Calculated properties

- NbB₂ (P6/mmm), F interstitial migration, at the highest saddle for diffusion in three dimensions, F next to 2 B: DFT (r2SCAN) (remark: the real crystal is probably full of vacancies, unlike this ideal one) Bader charge of F -1.04 e, Bader volume of F 7.6 Å³
- amorphous In-Zn oxide (In:Zn = 2:1), In atom (bonded to 4 O; to 5 O without the defect; 2.52 Å from the defect) at an O vacancy (charge +2; the missing O was bonded to 1 In and 3 Zn; nearest metals Zn at 1.9 Å, Zn at 2.3 Å, Zn at 2.4 Å, In at 2.5 Å and In at 3.3 Å): LAK on r2SCAN geometries (remark: such values missed their lab check, which had only other elements; a learned potential made the glass) quadrupole coupling C_Q of ¹¹⁵In 91 MHz
- clean Ge(001)-(2×1) surface, band of the Si-H stretch of SiH bonded to two Cl and Ge (one mode per cell) at the reacting site after the step SiH2Cl2(g) → SiHCl2* + H* (at the two atoms of one dimer (bare Ge and bare Ge)), 2.6 nm² cell: rev-vdW-DF2 (remark: the product may have lower forms) harmonic wavenumber 2124 cm-1
- interstitial H in amorphous In-W-Zn oxide (In:W:Zn = 3:1:2), 155-atom sample no. 3, Fermi level at the conduction band minimum, against ½H2: hybrid DFT (HSE06) (remark: a learned potential made the glass; not checked against measurements) formation energy at the most stable site (charge +1) -0.81 eV, formation energy at the most stable site (charge -1, counting only the hydride at -1) 0.21 eV
- Ta2C (P-3m1), dissolved Fe, rich limits set by the pure elements or spontaneous vacancies, ignoring other compounds: optB86b-vdW on r2SCAN geometries (remark: the same calculation in r2SCAN missed its lab check) equilibrium activation energy of diffusion by Ta vacancies, from its most stable site (Ta-rich) 7.75 eV, equilibrium activation energy of diffusion by Ta vacancies, from its most stable site (C-rich) 6.75 eV
- hexagonal GaN, Mn substitutional on Ga paired with the F interstitial, charge +1, spin 1, about Cs symmetry, nucleus: Ga with 4 N at 1.93 to 2.01 Å, 3.24 Å from the atom with the most spin, mean of 2 alike: PBEsol on HSE06 geometries (remark: may be spin-contaminated) quadrupole coupling eQVzz/h of ⁶⁹Ga 17.7 MHz, net spin on the atom (in its Voronoi cell) 0.010 electrons
- initially bare monoclinic HfO2(-111), then modified (O replaced by 2 F: 1.5 per nm²), recoil ejection of HfF from the surface, kick along the outward normal to the group HfF as a whole with ligands that it shared with its neighbours, which has 6 Hf-O and 1 F-Hf bonds to the surface and whose Hf lies 1.93 Å below the highest atom, 1.31 nm² cell at 0 K: DFT (r2SCAN) (remark: not checked against measurements) frozen-atom removal energy (to take neutral HfF far away with every atom frozen) 21.46 eV
- P21/c ZrO₂ co-doped with 6.25% Y on the cation sublattice and 3.12% Cl on the anion sublattice, stress-free, one quasi-random Zr30Y2O62Cl2 cell: hybrid DFT (HSE06) (remark: not checked against measurements) computed band gap (counting any defect levels) 5.19 eV
- reactant complex of the gas-phase abstraction Rh(EtCp)(chd) + Br → Rh(cyclo[C(CH2CH2)CHCHCHCH])(chd) + HBr, doublet; chd: 1,3-cyclohexadiene: ωB97M-V//ωB97X-D3(BJ) (remark: not checked against measurements) enthalpy at 298 K relative to the separated reactants -98.0 kJ/mol
- non-polar orthorhombic (Pbcn) HfO2 with Y on 12.5% of the cation sites, Ti on 6.25% of the cation sites and compensating vacancies on 3.12% of the O sites, stress-free, one quasi-random Hf26Y4Ti2O62 cell: r2SCAN+rVV10 (remark: not checked against measurements; the polar phase is strongly distorted) energy relative to the polar Pca21 phase 117.1 meV per formula unit
- adsorbate-free Ni(111) surface, ordered monolayer of the carboxylic acid C13H23F3O2 (R-COOH → RCOO* + ½ H2, R = 12,12,12-trifluorododecyl), 3.85 molecules per nm², 1 per cell: BEEF-vdW on rev-vdW-DF2 geometries (remark: this kind of calculation missed its lab check; such changes were mostly too negative) change in work function on coating -0.38 eV
- wurtzite AlN (P6₃mc), Ga substitutional on Al paired with the Al vacancy, charge 0, spin 3/2, about Cs symmetry, nucleus: Al with 4 N at 1.86 to 1.89 Å, 3.76 Å from the atom with the most spin, mean of 2 alike: DD-PBE0 on HSE06 geometries quadrupole coupling eQVzz/h of ²⁷Al -2.56 MHz, net spin on the atom (in its Voronoi cell) 0.000 electrons
- thermal Ru ALD on Ru(0001) with [Ru(tmm)(p-cymene)] as precursor and HCHO as co-reactant, doses: 10 Pa for 2 s then 100 Pa for 10 s, with 5 s purges, cymene: p-cymene, tmm: trimethylenemethane: a mean-field microkinetic model on r2SCAN+rVV10//rev-vdW-DF2 (worse than guessing on published processes) (remark: this model missed its lab check; the model has no sink for the precursor's carbon, so any that stays limits growth; no growth of Ru, with solid C favoured; that may be false, as this functional puts deposition too far uphill) net Ru growth per cycle (200 °C) 0.00 atoms/nm²
- alpha-Ga2O3 (R-3c), Li on Ga's site, with chemical potentials relative to the elements of 0 eV for Li and 0 eV for Ga: r2SCAN with HSE06 band edges + a polaron self-interaction correction (remark: not checked against measurements) formation energy with Fermi level at valence band top (charge -1) 5.49 eV
- wurtzite ZnO, In substitutional on Zn paired with the O vacancy, net spin 0 μB at charge +3 and 1 μB at charge +2, in a metastable form at charge +3: DFT (r2SCAN) (remark: one charge is never the lowest (negative U); the pair isn't bound at some charges; one charge would lose its carrier to a band; such barriers missed their lab check, and real ones can be far lower) Marcus capture barrier (electron capture at charge +3) 0.19 eV, classical capture barrier from the configuration-coordinate curves (hole capture at charge +2) 0.52 eV, Marcus capture barrier (hole capture at charge +2) 0.49 eV
- amorphous Ga-Zn mixed oxide with a molar Ga-to-Zn ratio of 5:1, O atom (neighbours Ga at 1.87 Å (which has 4 O), Ga at 1.88 Å (4 O), Ga at 1.91 Å (3 O); 2.73 Å from the defect) at interstitial H (charge -1; as H on metal; nearest metals Ga at 1.6 Å, Zn at 2.2 Å, Zn at 2.8 Å, Ga at 2.9 Å and Ga at 3.0 Å): LAK ΔSCF on r2SCAN geometries (remark: not checked against measurements; a learned potential made the glass; usually not the lowest form at this charge; without the cell's charged background, about 0.2 eV higher per unit of positive charge) core-level O 1s binding-energy shift (relative to its element's mean in the defect-free film) 0.75 eV
- Si(111), with one OH on each top Si atom, etch step (*Si)3Si(OH) + HF(g) + H2O(g) → (*Si)3SiF + H2O(g) + H2O(g) (HF replacing OH, with H2O as the proton's relay), 1.15 nm² cell: RPBE//r2SCAN+rVV10 (remark: r2SCAN+rVV10 missed its lab check on barriers; a higher saddle may lie on the way) activation barrier (from the adsorbed state) 1.10 eV, transition-state energy (relative to the separated reactants) 0.28 eV, reverse barrier (from the adsorbed products) 1.13 eV, overall barrier (largest rise from any state to a later one, desorption included) 1.10 eV
- amorphous SiO₂ structure of typical density obtained via bond-switching moves, reaction Si-O + H2 → Si-H + H-O of one molecule with one Si-O bond, at one 1.62 Å bond picked for a low transition state, with the attacked Si bonded to 4 O, and the leaving O to 2 Si at an angle of 122° to the bond: r2SCAN+rVV10 (remark: not checked against measurements; the glass is a bond-switching model) energy of the molecule beside the bond before it reacts (relative to the free gas and the empty glass) -0.12 eV
- Si₀.₅Ge₀.₅(100) slab with one Si-bound OH and one Ge-bound H per dimer, alternating between the two sides of the row, C atom (in CO; bonded to O, and to Si and Ge of the surface) of reacted CO (inserted into a surface Ge-Si bond), coverage 0.82 per nm²: r2SCAN on r2SCAN+rVV10 geometries (remark: one random arrangement of the alloy; other products may be lower) Bader charge of C (ground state) 0.11 e
- a free-standing (100) film of 6 cation layers cut from rutile (P42/mnm) GeO2, 2×2 cell, with 3 HF taken up on each face per 51 Å² cell: one-shot HSE06 on r2SCAN+rVV10 orbitals and geometries (remark: not checked against measurements) surface energy (mean of both faces, relative to the crystal and free HF at 0 K) -0.06 J/m², energy relative to the bulk rutile (P42/mnm) phase and free HF at 0 K -14.7 meV per cation, energy change from the bare film (per HF taken up, negative if favorable) -1.157 eV
- bare Pt(111), ordered monolayer of the phosphonic acid C12H11O3P (R-PO(OH)2 → RPO3H* + ½ H2, R = biphenyl-4-yl), 3.75 molecules per nm², 1 per cell: optB88-vdW on rev-vdW-DF2 geometries (remark: not checked against measurements; noisy by about 0.05 eV) work function of the uncoated surface 6.00 eV
- an N dangling bond (backed by two Si) with added H near the interface of Si3N4 on Si(001), 0.6 Å into the Si from interface 1: HISS (remark: one site in one model; shallow levels aren't counted; a lower structure may be missing) stable charge across the gap of Si 0.00 e
- dissociation of Ni(CO)₄* into Ni(CO)₃* and CO* on the Si-terminated NiSi₂(111) slab precovered by N(CH₃)₂ at 2.6 per nm², 1.15 nm² cell: optB88-vdW//rev-vdW-DF2 (remark: the same calculation in rev-vdW-DF2 missed its lab check on clean surfaces' barriers; an adsorbed state may be short-lived) activation barrier from the adsorbed reactant 1.09 eV
- gas-phase ligand exchange TiH(N(CH3)2)2Cl + SiH4 → TiH2(N(CH3)2)2 + SiH3Cl: CCSD(T)//ωB97X-D3(BJ) (remark: not checked against measurements) reaction enthalpy at 298 K 137.8 kJ/mol
- (100) face of TiN with no adsorbed species, one impact of a neutral 25 eV Ar atom, incident along the normal, aimed at a point 0.1 Å from the middle of the widest gap between the top atoms, on a line that passes 1.40 Å from N at the top and 1.58 Å from N at the top, slab at 0 K, at the moment of the greatest force on the projectile: r2SCAN+rVV10 on r2SCAN geometries (remark: not checked against measurements; one trajectory, not a mean) potential energy (relative to the slab at rest and the projectile far away) 14.36 eV
- Si on Al's site near the interface of Al2O3 on Si(001), 2.5 Å into the amorphous Al2O3 from interface 2, the lower (001) face of Si against Al2O3, at a site bonded to 4 O, Fermi level at the VBM of Si, against Si and fcc Al: DFT (r2SCAN) (remark: one site in one model; includes a wider rearrangement of the stack; not checked against measurements) formation energy (charge +1) 0.84 eV
- initially clean ZrN(100) after adsorption of 7.2 F atoms per nm², removal of one surface atom as NF3(g), 0.84 nm² cell: rev-vdW-DF2//r2SCAN+rVV10 (remark: not checked against measurements; an upper bound) removal energy (at the easiest site found, with any ligands taken from the surface) 15.03 eV
- amorphous 2:3:1 indium-gallium-zinc oxide, O atom (bonded to 1 In and 2 Ga; 3.71 Å from the defect) at an O vacancy (charge +2; the missing O was bonded to 1 In and 2 Ga; nearest metals In at 2.0 Å, Ga at 2.3 Å, Ga at 2.5 Å, Ga at 3.5 Å and Ga at 3.7 Å): HSE06 on r2SCAN geometries (remark: such values missed their lab check; a learned potential made the glass; includes a lasting rearrangement of the glass) quadrupole coupling C_Q of ¹⁷O 5.33 MHz
- m-ZrO₂, Sr substitutional on Zr paired with the O vacancy, charge -1, spin 1/2, on the O site with 3 Zr at a mean 2.09 Å, about C1 symmetry, nucleus: Zr with 6 O at 2.07 to 2.18 Å, with the most spin: PBEsol on HSE06 geometries (remark: not checked against measurements) quadrupole coupling eQVzz/h of ⁹¹Zr -55.7 MHz
- gaseous TiCl3(dmp), name: trichloro(3-dimethylaminopropyl)titanium: B2GP-PLYP-D3(BJ)//ωB97X-D3(BJ) (remark: not checked against measurements) vertical ionization energy 9.22 eV, vertical electron affinity 1.30 eV, adiabatic electron affinity 1.80 eV, anion vertical detachment energy 2.15 eV
- orthorhombic Hf0.5Zr0.5O2(100) on amorphous SiO2, O vacancy (charge +2; 5.9 Å into the orthorhombic Hf0.5Zr0.5O2 from the interface; nearest its centre are O at 2.2 Å, Zr at 2.3 Å and Hf at 2.3 Å) in a stack: PBEsol on HSE06 geometries (remark: atoms' shifts narrowly missed their lab check; one small model of the interface; the alloy is an ordered stand-in) initial-state O 1s binding-energy shift caused by the defect (one atom 3.4 Å from the defect's centre) 0.28 eV, initial-state Hf 4f binding-energy shift caused by the defect (one atom 3.4 Å from the defect's centre) 0.28 eV, initial-state O 1s binding-energy shift caused by the defect (one atom 3.5 Å from the defect's centre) 0.27 eV
- transition state of the gas-phase oxidative addition Rh(C2H4)2(acac) + H2S → RhH(C2H4)2(acac)(SH), singlet path; acac: acetylacetonate: ωB97X-D3(BJ) magnitude of the imaginary frequency 734 cm-1, total Hirshfeld charge on the first reactant's atoms 0.09 e